β-trisilicon tetranitride (No. 176), Sb substitutional on N (Sb(N)), charge -1, spin 1/2, on the N site with 3 Si at a mean 1.74 Å, about Cs symmetry, nucleus: Sb with 3 Si at 2.36 to 2.39 Å, part of the defect, 2.36 Å from the atom with the most spin / PBEsol on HSE06 geometries (remark: this charge is never the stable one) / C_Q(¹²¹Sb): 349 MHz / spin-up minus spin-down electron count in the atom's Voronoi cell: 0.007 electrons
wurtzite zinc(II) oxide, Sb substitutional on Zn (Sb(Zn)), charge +2, spin 1/2, about C3v symmetry, nucleus: Sb with 4 O at 1.99 Å, part of the defect and with the most spin / DD-PBE0 on HSE06 geometries (remark: this charge is never the stable one) / C_Q(¹²¹Sb): -30.6 MHz / spin-up minus spin-down electron count in the atom's Voronoi cell: 0.227 electrons